Computed values

orthorhombic Br3CsPb (space group No. 63), -2% strain applied along the [100] axis
functional: PBEsol
E_strained − E_unstrained: 0.982 meV atom⁻¹
uniaxial tensile stress (negative in compression): -0.416 GPa

stannite-type Cu2GeHgS4, +2% strain applied along the [100] axis
functional: r²SCAN+D3(BJ)+SOC
E_strained − E_unstrained: 1.238 meV atom⁻¹
uniaxial tensile stress (negative in compression): 1.037 GPa

orthorhombic Ni3Ti2 (space group No. 63), +1% strain applied along the [100] axis
functional: MACE-MPA-0 (machine-learned potential)
E_strained − E_unstrained: 0.563 meV atom⁻¹
uniaxial tensile stress (negative in compression): 1.380 GPa

orthorhombic AsGeSe (space group No. 52), +3% strain applied along the [100] axis
functional: rev-vdW-DF2
E_strained − E_unstrained: 3.048 meV atom⁻¹
uniaxial tensile stress (negative in compression): 1.332 GPa

monoclinic Ag2Se2SiTe2Zn (space group No. 5), +2% strain applied along the [100] axis
functional: r²SCAN
E_strained − E_unstrained: 1.366 meV atom⁻¹
uniaxial tensile stress (negative in compression): 0.851 GPa

Pd2Co3Pt2Ni (space group I-4m2), +1.5% biaxial strain in the (100) plane, other dimensions held
functional: PET-OMat-S (machine-learned potential)
E_strained − E_unstrained: 6.829 meV atom⁻¹
mean biaxial stress (tension positive): 5.346 GPa

monoclinic ordered In0.5Ga0.5S0.25Se0.75 (space group No. 6), -3.6% equibiaxial strain in (001)
functional: PET-OMAD-S+D3(BJ) (machine-learned potential)
E_strained − E_unstrained: 21.35 meV atom⁻¹
mean biaxial stress (tension positive): -4.174 GPa

triclinic O11Sc2Si4 (space group No. 2), +0.8% strain applied along the [100] axis
functional: rev-vdW-DF2
E_strained − E_unstrained: 0.312 meV atom⁻¹
uniaxial tensile stress (negative in compression): 1.005 GPa

trigonal ordered Hg0.375Zn0.625S0.75Te0.25 (space group No. 156), -1% strain applied along the [0001] axis
functional: Stillinger-Weber (force field)
E_strained − E_unstrained: 0.675 meV atom⁻¹
uniaxial tensile stress (negative in compression): -0.894 GPa

orthorhombic CNb3Sn (space group No. 63), +2% equibiaxial strain in (100)
functional: PET-OMat-S (machine-learned potential)
E_strained − E_unstrained: 9.441 meV atom⁻¹
mean biaxial stress (tension positive): 3.858 GPa

monoclinic Co3Ni4Pd (space group No. 12), +2% equibiaxial strain in (100)
functional: SevenNet-0 (machine-learned potential)
E_strained − E_unstrained: 4.497 meV atom⁻¹
mean biaxial stress (tension positive): 2.926 GPa

trigonal HfMo2N4V (space group No. 156), +1% biaxial strain in (0001), no Poisson relaxation
functional: PBEsol
E_strained − E_unstrained: 4.273 meV atom⁻¹
mean biaxial stress (tension positive): 6.959 GPa

tetragonal Ag2CaSi2 (space group No. 139), +1.2% equibiaxial strain in (100)
functional: SevenNet-0 (machine-learned potential)
E_strained − E_unstrained: 1.837 meV atom⁻¹
mean biaxial stress (tension positive): 1.252 GPa

Y2AuMg (space group Fm-3m), +1% biaxial strain in the (111) plane
functional: PET-OMat-S (machine-learned potential)
E_strained − E_unstrained: 1.564 meV atom⁻¹
mean biaxial stress (tension positive): 1.017 GPa

hexagonal Ni5Sc (space group No. 191), shear strain of +6.75% between the [1-100] and [11-20] directions
functional: CHGNet 0.3.0 (machine-learned potential)
E_strained − E_unstrained: 8.843 meV atom⁻¹
σ_shear: 3.468 GPa

Pt5PdS12 (space group C2/m), -0.8% uniaxial strain along [100]
functional: r²SCAN+D3(BJ)
E_strained − E_unstrained: 0.604 meV atom⁻¹
uniaxial tensile stress (negative in compression): -1.227 GPa

FeCo4Ni2 (space group R3m), -1.5% biaxial strain in the (0001) plane, other dimensions held
functional: SevenNet-0 (machine-learned potential)
E_strained − E_unstrained: 9.513 meV atom⁻¹
mean biaxial stress (tension positive): -11.37 GPa

tetragonal ordered Ba0.25Sr0.75ZrO3 (space group No. 111), +0.5% equibiaxial strain in (001)
functional: rigid-ion Morse (force field)
E_strained − E_unstrained: 0.720 meV atom⁻¹
mean biaxial stress (tension positive): 1.624 GPa

rhombohedral GeSbTe3 (space group No. 160), +1.5% equibiaxial strain in (0001)
functional: r²SCAN+rVV10
remark: doubtful
E_strained − E_unstrained: 3.684 meV atom⁻¹

orthorhombic Ca3OSi (space group No. 62), -0.5% equibiaxial strain in (010)
functional: r²SCAN
E_strained − E_unstrained: 0.576 meV atom⁻¹
mean biaxial stress (tension positive): -0.782 GPa

monoclinic AgAlCd2Se4 (space group No. 8), +1.5% strain applied along the [100] axis
functional: PET-OMat-S (machine-learned potential)
E_strained − E_unstrained: 0.828 meV atom⁻¹
uniaxial tensile stress (negative in compression): 0.650 GPa

tetragonal Hf5N4 (space group No. 87), -1.2% equibiaxial strain in (110)
functional: CHGNet 0.3.0 (machine-learned potential)
E_strained − E_unstrained: 3.856 meV atom⁻¹
mean biaxial stress (tension positive): -3.846 GPa

orthorhombic Al3Ga4N4P3 (space group No. 44), +4.5% strain applied along the [010] axis
functional: r²SCAN+rVV10
E_strained − E_unstrained: 16.84 meV atom⁻¹
uniaxial tensile stress (negative in compression): 8.029 GPa

monoclinic Mg3Se2Sn3Te4 (space group No. 12), +1% strain applied along the [001] axis
functional: MACE-MPA-0 (machine-learned potential)
E_strained − E_unstrained: 0.386 meV atom⁻¹
uniaxial tensile stress (negative in compression): 0.437 GPa

monoclinic Ag2Ga2S5Zn (space group No. 8), -1.5% biaxial strain in (001), no Poisson relaxation
functional: r²SCAN
remark: doubtful
E_strained − E_unstrained: 4.984 meV atom⁻¹

Zr2GaB (space group R-3m), -0.5% biaxial strain in the (11-20) plane
functional: SevenNet-l3i5 (machine-learned potential)
E_strained − E_unstrained: 0.445 meV atom⁻¹
mean biaxial stress (tension positive): -0.808 GPa

hexagonal AlNi3U2 (space group No. 194), +2.4% strain applied along the [11-20] axis
functional: SevenNet-0 (machine-learned potential)
E_strained − E_unstrained: -12.62 meV atom⁻¹
uniaxial tensile stress (negative in compression): -2.957 GPa

trigonal ordered ZnS0.5Se0.25Te0.25 (space group No. 156), -2% strain applied along the [0001] axis
functional: SevenNet-0+D3(BJ) (machine-learned potential)
E_strained − E_unstrained: 2.223 meV atom⁻¹
uniaxial tensile stress (negative in compression): -1.571 GPa

monoclinic Hf2O3 (space group No. 12), +0.75% strain applied along the [010] axis
functional: PET-OMAD-S (machine-learned potential)
E_strained − E_unstrained: 0.501 meV atom⁻¹
uniaxial tensile stress (negative in compression): 1.634 GPa

cubic Co4FeZr (space group No. 216), -2.4% equibiaxial strain in (001)
functional: EAM (force field)
E_strained − E_unstrained: 11.22 meV atom⁻¹
mean biaxial stress (tension positive): -6.195 GPa

UNi5 (space group F-43m), +4.5% biaxial strain in the (111) plane
functional: r²SCAN+SOC
E_strained − E_unstrained: 47.43 meV atom⁻¹
mean biaxial stress (tension positive): 12.57 GPa

orthorhombic Al4CO4 (space group No. 36), +0.5% strain applied along the [100] axis
functional: MACE-MPA-0 (machine-learned potential)
E_strained − E_unstrained: 0.208 meV atom⁻¹
uniaxial tensile stress (negative in compression): 1.062 GPa